With PBE, we obtain for Sr3Mg2Cu2P4 (space group P-3m1) a volume of 22 Å^3/atom.
With optB86b-vdW, we obtain for orthorhombic CaI4Sn (space group Pmma) a volume of 41 Å^3/atom.
With PBEsol, we obtain for Na2CaPbO4 (space group P2/m) a volume of 13 Å^3/atom.
Calculations on rhombohedral Br3GeNa (space group R3c) with r2SCAN+rVV10 yield a volume of 31 Å^3/atom.